Simulation summary

DFT-r2SCAN run on cubic TaC(110) surface [F-43m, no. 216], 3.4 Å thick film finished: γ_surf = 2.6 J m⁻²; vs measured: TaC (phase not stated): mean surface energy 1.29 J/m² (1373 K)
DFT-PBEsol run on Hf3SSe2Te3, neutral missing tellurium atom (VTe) (site 2 of 3) in a sheet, 27-atom host supercell (remark: doubtful) finished: average DOS within approximately ±0.4 eV of the Fermi level = 0.344 states/eV per atom
DFT-HSE06 run on orthorhombic TiSi3O8 [Cmmm, no. 65], neutral missing oxygen atom (VO) (site 1 of 3), 24-atom host supercell (remark: doubtful) finished: calculated widest band gap in the vicinity of the Fermi level = 2.021 eV
DFT-r2SCAN run on beta-Sn(110) surface [I4_1/amd, no. 141], 10.5 Å thick film (remark: doubtful: it includes the strain energy of another functional's geometry) finished: γ_surf = 0.5 J m⁻²; vs measured: Sn (I41/amd): mean surface energy 0.68 J/m² (solid at melting point)
DFT-PBEsol run on BSb, (110) thin film, about 8 Å thick, with nitrogen in place of the outermost antimony finished: conduction band minimum below the vacuum level = 5.4 eV
PBEsol+D3(BJ) run on rutile GeO2(100) surface [P4_2/mnm, no. 136], 8.9 Å thick film (remark: doubtful: it includes the strain energy of another functional's geometry) finished: γ_surf = 1.5 J m⁻²
DFT-PBE run on FePdSi2 [P21], (001) surface, 4.7 Å film (remark: doubtful) finished: conduction band minimum below the vacuum level = 4.6 eV
DFT-HSE06 run on trigonal In6SbAs2P3 [P31m, no. 157], iron substituting for indium (FeIn) (next to 2 As, 1 P and 1 Sb), 1 out of 18 (remark: doubtful: the step to a band edge, which was taken from another method's bands, may not hold here) finished: calculated widest band gap in the vicinity of the Fermi level = 0.633 eV, calculated ε(lowest unoccupied) − ε(highest occupied) = 0.633 eV
DFT-PBE run on monoclinic Si3Ge3N8 [Pm, no. 6], neutral missing silicon atom (VSi) (site 3 of 3), supercell size: 28 atoms, reference: pure elements finished: formation energy E_f = 11.1 eV
MACE-MPA-0 (machine-learned potential) run on Zr2GeSiO8 [I-4] finished: atomic volume = 11 Å³ per atom
DFT-PBE run on CdZn, (11-20) thin film, about 9 Å thick, with silver in place of the outermost cadmium finished: average nearest-neighbor distance = 2.680 Å, vertical distance between the top and bottom atoms = 7.034 Å, dNN between a substituted site and the rest of the film = 2.757 Å
WC run on monoclinic SnGe3Se3Te [Pm, no. 6] finished: calculated widest band gap in the vicinity of the Fermi level = 0.432 eV, calculated ε(lowest unoccupied) − ε(highest occupied) = 0.432 eV
DFT-PBEsol run on Mg6S3SeTe2 [Pmm2] finished: a = 4.248 Å, unit-cell edge length b = 4.249 Å, c-axis length = 17.52 Å
DFT-PBE run on Ga5As4Sb [Imm2], (100) surface, 8.1 Å film finished: IP = 4.8 eV
DFT-PBEsol run on trigonal HgZnSe2 [P3m1, no. 156] finished: a = 4.145 Å, c-axis length = 6.876 Å, ρ_calc = 6.880 g/cc, average nearest-neighbor distance = 2.503 Å, minimum interatomic distance = 2.442 Å
DFT-r2SCAN run on HfTi3O8 [C222], Cl substituting for O (site 2 of 3), 1 in 24 (remark: doubtful) finished: net spin magnetization integrated over the cell = 0.481 Bohr magnetons, maximum local spin moment = 0.103 Bohr magnetons
DFT-PBEsol run on gray selenium (Se), neutral hydrogen interstitial defect (H(i)), supercell size: 27 atoms, reference: pure elements (remark: doubtful) finished: formation energy E_f = 0.6 eV
DFT-PBE run on aurostibite (AuSb2), bismuth substituting for antimony (BiSb), 1 out of 16 finished: a = 6.796 Å, average nearest-neighbor distance at the 4-coordinate dopant site = 2.922 Å, change in average atomic volume = 0.708 %
rSCAN run on wurtzite MgO, neutral lithium interstitial defect (Li(i)), O-rich limit, 48-atom supercell (remark: doubtful: it includes the strain energy of another functional's geometry) finished: formation energy E_f = 2.0 eV
WC run on InSb-I(110) surface, 11.5 Å thick film (remark: doubtful: it includes the strain energy of another functional's geometry) finished: γ_surf = 0.5 J m⁻²
PET-OMat-S (machine-learned potential) run on trigonal In4Ga2As5Sb [P3m1, no. 156], neutral antisite antimony on the arsenic sublattice (SbAs) (site 1 of 5), supercell size: 36 atoms, reference: pure elements finished: formation energy E_f = 0.1 eV
DFT-PBEsol run on tetragonal PbSnSe2(100) surface [P4/nmm, no. 129], 6.5 Å thick film finished: conduction band minimum below the vacuum level = 3.9 eV
AM05 run on scheelite LuVO4 (remark: doubtful: it includes the strain energy of another functional's geometry) finished: E_f = -3.0 eV per atom
DFT-r2SCAN run on monoclinic Rb2NaAgTi2O6 [C2, no. 5] (remark: doubtful: it includes the strain energy of another functional's geometry) finished: E_f = -2.4 eV per atom